Calculated properties

| Compound | Space group | Case | Method | Remark | Result | measured |
|---|---|---|---|---|---|---|
| Bi0.429Sb3.571GeTe7 | P-3m1 | random alloy | HSE | - | calculated band-gap energy 0.60 eV | - |
| InGaZnO4 | P2/m | Ga on Zn's site next to a vacancy of In, an ordered alloy | HSE | Ga_Zn–v_In can rearrange into a lower defect | (2-/-) CTL above the VBM 1.25 eV; (2-/-) CTL below the CBM 1.73 eV | - |
| YSeO₃F | P2₁/m | chlorine-on-oxygen substitution, Wyckoff position 2e (0.08, 0.25, 0.48), at the chemical potential limit most favorable to the defect | r2SCAN with HSE06 band edges | - | energy of formation for net charge +1 with the electron chemical potential at the VBM -0.42 eV; energy of formation for net charge 0 with the electron chemical potential at the VBM 1.82 eV; energy of formation for net charge -1 with the electron chemical potential at the VBM 5.00 eV | - |
| antifluorite magnesium germanide | - | germanium self-interstitial, under the most favorable growth conditions for the defect | r2SCAN with HSE06 band edges | further charges may be stable | energy of formation for net charge +2 with the electron chemical potential at the VBM 1.48 eV; energy of formation for net charge +1 with the electron chemical potential at the VBM 1.96 eV; energy of formation for net charge 0 with the electron chemical potential at the VBM 2.46 eV | - |
| β-thallium tellurite | - | thallium on the tellurium site, under the most favorable growth conditions for the defect | r2SCAN+rVV10 with HSE06 band edges | further charges may be stable | energy of formation for net charge -1 with the electron chemical potential at the VBM 3.85 eV; energy of formation for net charge -3 with the electron chemical potential at the VBM 7.20 eV | - |
| BaB₃F₁₂ | P6₃/m | (101̄0) surface, terminated by F (out of 3 F) over F and, on the other side, terminated by 2 F (out of 3 F) over B, 2 F, 2 F, B, 3 F and F | r²SCAN | The work function lies outside the usual range, so it may be wrong | average surface energy 0.11 J m-2; mean tensile surface stress τ (in-plane average) 0.1 N/m | - |
| IrCaSi₃ | I4mm | (100) surface, terminated by IrCaSi3 over IrCaSi3 | r²SCAN | - | Δz of surface Si (positive away from the slab center) -0.05 Å; Δz of surface Ir (positive away from the slab center) -0.08 Å; Δz of surface Ca (positive away from the slab center) -0.13 Å | - |
| quartz (silica) | P3₂21 | hafnium-on-silicon substitution adjacent to a magnesium-on-silicon substitution | HSE | the host may rearrange around Hf_Si–Mg_Si(0); the host may rearrange around Mg_Si(0) | pair binding energy (neutral defects, positive = bound) 1.98 eV | - |
| Mg(H₂PO₄)₂·2H₂O | P2₁/c | - | r2SCAN+rVV10 | - | energy cost of exfoliation per unit area (ΔE_exf) 32.3 meV/Å²; exfoliation energy 65 meV/atom; exfoliation energy without layer relaxation 63.6 meV/Å²; ionisation energy of the monolayer 7.28 eV | - |
| monoclinic hafnia | - | lanthanum-on-hafnium substitution, under the most favorable growth conditions for the defect | r2SCAN with HSE06 band edges | - | midgap formation energy 1.19 eV | - |
| calcium carbonate | P1̄ | (001) surface, terminated by O over CaC | r²SCAN | - | specific surface energy 0.51 J m-2 | CaCO3 (R-3c): surface energy = 0.23 J/m² (experimental) |
| 2H-barium manganite | P6₃/mmc | (112̄0) surface, terminated by O over BaMnO | r2SCAN+U | - | specific surface energy 0.97 J m-2 | - |
| Mn₃Zn₃O₈ | C2/m | (111̄) surface, terminated by Mn₂O₄ over Zn, from the bulk band edges | r²SCAN | - | electron affinity (EA) 5.43 eV | - |
| Co₂Pr₂I | P6₃/mmc | (0001) surface, terminated by half a layer of I over Pr | r2SCAN+rVV10 | 4f moments left out | sphere-integrated magnetisation of the outermost cobalt atoms 1.69 μ_B | - |
| diamond cubic silicon | - | gallium substitutional adjacent to a gallium substitutional | HSE | - | (-/0) CTL above the VBM 0.54 eV; (-/0) CTL below the CBM 0.60 eV; (2-/-) CTL above the VBM 0.90 eV; (2-/-) CTL below the CBM 0.25 eV | - |
| Ca2Bi2Se5 | P-3m1 | Bi on Ca's site | HSE | further charges may be stable | (0/+) CTL above the VBM 1.44 eV; (0/+) CTL below the CBM 0.00 eV | - |
| Al₃Ru₄B₂ | P4/mmm | dilute oxygen-on-boron substitution | r²SCAN | with a chemical potential of -0.75 eV for the replaced atom | solution enthalpy referenced to the pure solute element 0.25 eV | - |
| Bi₂BaO₆ | P3̄1m | (101̄1) surface, terminated by O over O and Bi | r²SCAN | - | specific surface energy 0.71 J m-2 | - |
| tantalum phosphide | I4₁md | (101) surface, terminated by half a layer of P over Ta | r²SCAN | - | work function 4.73 eV | - |
| Cr2SeS3 | P3m1 | (0001) surface, ending in S over Cr and Se, from the bulk band edges | r2SCAN+rVV10 | - | electron affinity (EA) 6.09 eV | - |
| Ba3In2P4 | C2/c | neutral P vacancy, site 8f at 0.16 0.09 0.57, P-rich | r2SCAN+rVV10 | - | defect formation energy 2.17 eV | - |
| NiMn₃ | P6₃/mmc | (101̄1) surface, terminated by 2 Mn over 2 Mn | r²SCAN | - | work function 3.51 eV | - |
| NiV2Te2O10 | P-1 | (101) surface, ending in half a plane of Te over O, from the bulk band edges | HSE | - | electron affinity (EA) 4.42 eV | - |
| Os₂Mg₄LiH₁₃ | P6₃/mmc | (0001) surface, terminated by MgH₃ over Os, from the bulk band edges | HSE | - | electron affinity (EA) 1.35 eV | - |